| formula | system | theory | remark | initial-state adsorption energy ΔE_ads (negative if energetically favourable) [eV] |
|---|---|---|---|---|
| α-cristobalite SiO2(101) slab with 4.9 single Si–OH groups per square nanometer of surface | reaction O-AlMeCl* + NH3 → O-AlMe(NH2)* + HCl (co-reactant's ligand exchange; following O-H* + AlMe2Cl → O-AlMeCl* + CH4; the grafted Al is bonded to one O and one OH of the surface), lateral cell size 1.63 nm² | HSE06-D3(BJ)//r2SCAN+rVV10 with a ωB97M-V cluster correction | not checked against measurements; includes a rearrangement of the surface | -1.24 |